Calculated properties

the saddle-point configuration for an inward N hop at the (Ni,Si)-terminated NiSi(010) surface (axes b < a < c, the most weakly bound atom of an adsorbed layer of 10.4 N atoms/nm² (6 per cell), with the others left on the surface, between its most stable site on the surface and that up to 2.15 Å deep) was studied in rev-vdW-DF2 (remark: the saddle leads to a state with a displaced host atom), where its N local-mode frequency, lower of two normal to the migration path, host frozen equals 615 1/cm and its higher of the two N vibrational frequencies perpendicular to the path (host atoms fixed) equals 812 1/cm.

The point defect Ti(B) in BN (F-43m) (charge -1, spin 1, about Td symmetry, nucleus: N with 4 B at 1.53 to 1.57 Å, 4.0 Å from the atom with the most spin, mean of 12 alike) was studied in r2SCAN on HSE06 geometries (remark: in a test radical the isotropic part was over 25% off the all-electron value), where its a_iso(¹⁴N) equals 1.72 MHz and its nitrogen-14 anisotropic hyperfine parameter (A∥ − a)/2 equals 0.12 MHz.